Calculated properties

hybrid DFT (HSE06) gives α-NbO2 (space group I4_1/a, No. 88) a calculated Eg (direct) of 1.64 eV and a calculated E_gap with SO coupling of 1.49 eV. In experiments on NbO2 (I41/a), the band gap is 0.88 eV.
DFT (r2SCAN) gives a (110) slab of Mn1 Ni1 Rh1 Sn1 (space group F-43m, No. 216) an E_surf of 1.28 J/m^2.
the RPA on a second structure type (on r2SCAN's orbitals) predicts that NaIrS2 (space group R-3m) has a RPA relative energy of the chalcopyrite phase of 398 meV per atom and an absolute value of ΔE_RPA relative to the chalcopyrite-type structure of 398 meV per atom.
DFT (r2SCAN) predicts that a (20-1) slab of La1 O12 Ti6 (space group C2/m, No. 12) has an E_surf of 0.87 J/m^2.
TASK predicts that F5 O1 Sn2 (space group C2/m, No. 12) has a calculated min. direct gap minus Eg (TASK mGGA) of 0.55 eV.
hybrid DFT (HSE06) predicts that Tl2NiMn2O6 (space group R-3) has a calculated Eg of 3.03 eV.
DFT (r2SCAN) gives Ni6SiB (space group P4/mmm) a K0 of 248 GPa.
DFT (r2SCAN) predicts that a (111) slab of orthorhombic CaNbO3 has an E_surf of 1.50 J/m^2.
DFT (r2SCAN) predicts that B2 Ga1 Lu1 O6 (space group R-3, No. 148) has a shear modulus of 88 GPa and a Young's modulus of 228 GPa.
DFT (r2SCAN) predicts that the (100) surface of rock-salt BaO (space group Fm-3m) has a valence band maximum below the vacuum level of 3.21 eV. Experiment gives BaO (Fm-3m) an ionisation energy of 5 eV (photoemission threshold).
DFT (r2SCAN) gives Ge6 Os7 Sc4 (space group Im-3m, No. 229) a shear modulus of 91 GPa and a Young's modulus of 237 GPa.
r2SCAN+rVV10 gives F2 Hg3 Se2 (space group I2_13, No. 199) a calculated Eg of 2.30 eV.
DFT (r2SCAN) gives a (111) slab of Ir1 Si1 Ti1 (space group Pnma, No. 62) an E_surf of 2.39 J/m^2.
DFT (r2SCAN) gives Np1 O4 Sm1 (space group R-3m, No. 166) a heat of formation of -3.61 eV per atom.
DFT (r2SCAN) gives Ba2 O7 Ru2 (space group Ima2, No. 46) a maximum atomic magnetic moment μ_max of 1.40 μ_B, a Js of 0.00 T and a ferromagnetic stabilization energy relative to the lowest competing magnetic order of -96 meV per magnetic atom.
DFT (r2SCAN) gives Bi4 Ca1 Ti3 (space group Fmmm, No. 69) a calculated Eg of 0.00 eV.